Computed values

cubic rocksalt (B1) ZnO with lithium and gallium substituting 4.17% and 4.17% of the cations, respectively, fully relaxed, single Zn44Li2Ga2O48 SQS by DFT-r2SCAN (remark: the same calculation in r2SCAN+rVV10 missed its lab check) -> energy relative to the wurtzite-type (B4) structure 185.0 meV per formula unit
Sc-alloyed layered hexagonal GaN (buckling fixed at zero) with an overall Sc cation fraction of 25% and layer-by-layer dopant filling of contiguous basal planes, Ga36Sc12N48 supercell, zero stress by DFT-r2SCAN (remark: not checked against measurements) -> energy relative to the wurtzite-type (B4) structure 324.2 meV per formula unit
zinc blende GaN with Mg on 25% of the cation sites and Nb on 12.5% of the cation sites, stress-free, one quasi-random Ga30Mg12Nb6N48 cell by HSE06 on r2SCAN+rVV10 geometries (remark: not checked against measurements) -> energy relative to the wurtzite-type (B4) structure 64.8 meV per formula unit
zinc-blende AlN co-doped with 4.17% Hf on the cation sublattice and 4.17% C on the anion sublattice, fully relaxed, single Al46Hf2C2N46 SQS by DFT-r2SCAN (remark: not checked against measurements) -> energy relative to the wurtzite-type (B4) structure 58.4 meV per formula unit
rock salt Al0.67Sc0.33N with Lu on 12.5% of the cation sites, stress-free, one quasi-random Al26Sc16Lu6N48 cell by HSE06 on r2SCAN+rVV10 geometries (remark: the same calculation in r2SCAN+rVV10 missed its lab check) -> energy relative to the wurtzite-type (B4) structure 117.7 meV per formula unit
zinc blende Al0.75Sc0.25N doped with Ti on 12.5% of cation sites, charge-compensated by cation vacancies on 4.17% of cation sites, fully relaxed, single Al28Sc12Ti6N48 SQS by HSE06 on r2SCAN+rVV10 geometries (remark: not checked against measurements) -> energy relative to the wurtzite-type (B4) structure 116.6 meV per formula unit
layered hexagonal (held flat) GaN with Sc on 50% of the cation sites, with the dopants confined to every second basal plane, stress-free, Ga24Sc24N48 cell by HSE06 on r2SCAN+rVV10 geometries (remark: not checked against measurements) -> energy relative to the wurtzite-type (B4) structure 106.9 meV per formula unit
layered hexagonal (held flat) AlN with Ga on 50% of the cation sites, stress-free, one quasi-random Al24Ga24N48 cell by DFT (LDA) (remark: not checked against measurements) -> energy relative to the wurtzite-type (B4) structure 374.4 meV per formula unit